α-cristobalite SiO2(101) with 4.9 single silanols per nm², band of the rock of CH3 bonded to Si (the 3rd highest in wavenumber of 3 such; one mode per cell) at the reacting site before the step O-SiMe3* + GaMe3 → O-GaMe2* + SiMe4 (earlier: SiMe3(NMe2) binds at O-H and loses NMe2 as HNMe2), 1.6 nm² cell
functional: r²SCAN+rVV10
remark: such values missed their lab check in r2SCAN+rVV10; less sure, as it couples to atoms that were held
wave number (harmonic): 665 cm⁻¹
harmonic band position after H → D exchange: 501 cm⁻¹